Simulation summary

Hf-Zr-Rh-Ir compound HfZrRhIr in F-43m by r²SCAN -> plasma frequency 6.22 eV, rms Fermi velocity 5.49 ×10⁵ m/s, resistivity times mean free path 7.27 ×10⁻¹⁶ Ω m²
Rh2CaGeSi in P4/nmm by r²SCAN -> plasma frequency 3.93 eV, rms Fermi velocity 5.08 ×10⁵ m/s, resistivity times mean free path 17.5 ×10⁻¹⁶ Ω m², lowest plasma frequency 2.35 eV, highest plasma frequency 4.51 eV, resistivity times mean free path along best axis 13.3 ×10⁻¹⁶ Ω m²
BaScAs2O8 in C2/m by r²SCAN -> plasma frequency 1.04 eV, rms Fermi velocity 1.33 ×10⁵ m/s, resistivity times mean free path 65.5 ×10⁻¹⁶ Ω m², lowest plasma frequency 0.40 eV, highest plasma frequency 1.53 eV, resistivity times mean free path along best axis 31.9 ×10⁻¹⁶ Ω m²
LaY2Sc2 in P4/mbm by r²SCAN -> plasma frequency 1.95 eV, rms Fermi velocity 2.14 ×10⁵ m/s, resistivity times mean free path 29.7 ×10⁻¹⁶ Ω m², lowest plasma frequency 1.77 eV, highest plasma frequency 2.26 eV, resistivity times mean free path along best axis 22.5 ×10⁻¹⁶ Ω m²